Computed values

β-manganese monoboride was studied in r²SCAN, under hydrostatic pressure, where its bulk modulus K under hydrostatic loading equals 268 GPa.
Within r²SCAN, under hydrostatic pressure, TiSc₂O₅ (space group Cmc2₁) is found to have a bulk modulus K under hydrostatic loading of 172 GPa.